half-Heusler LiMgAs by r2SCAN+rVV10 → density ρ 3.03 g cm⁻³, energy relative to the most stable decomposition products -90 meV per atom, cohesive energy (E$_{coh}$) 3.05 eV atom⁻¹
hydroxylherderite (CaBe(PO$_{4}$)(OH)) by HSE06 hybrid DFT → calculated minimum vertical gap between the valence and conduction bands 7.83 eV
ZnBeSiO$_{4}$ (R3, #146) by r2SCAN meta-GGA → shear modulus of elasticity 64 GPa, Young's modulus 170 GPa
TaNbCu2Al2 (Amm2), (100) surface plane by r2SCAN meta-GGA → surface energy 2.17 J m-2
B$_{5}$As$_{3}$S$_{3}$ (110) surface (Pna2$_{1}$, #33) by r2SCAN+rVV10 (remark: may be polar) → surface energy 1.09 J m-2
GeAs (germanium arsenide) (R3m, #160), (0001) surface by r2SCAN meta-GGA → surface energy 0.09 J m-2
Cs$_{2}$SrCaI$_{6}$ (001) surface (P2$_{1}$/c, #14) by r2SCAN meta-GGA → surface energy 0.17 J m-2
inverse perovskite La$_{3}$InO (111) surface by r2SCAN meta-GGA → surface energy 1.00 J m-2
Mg$_{4}$Zn$_{4}$As$_{2}$Te$_{3}$Se$_{2}$ (R3m, #160) by r2SCAN+rVV10 → formation energy -0.72 eV atom⁻¹
Ca3O(CO4) (Pnma), (100) surface by r2SCAN meta-GGA → surface energy 0.71 J m-2
MgCdSi$_{2}$As$_{4}$ (I$\bar{4}$, #82) by r2SCAN+rVV10 → shear modulus of elasticity 33 GPa, Young's modulus 85 GPa
Mg$_{15}$HfBeSi$_{15}$As$_{24}$P$_{8}$ (110) surface (P1, #1) by r2SCAN meta-GGA → surface energy 0.78 J m-2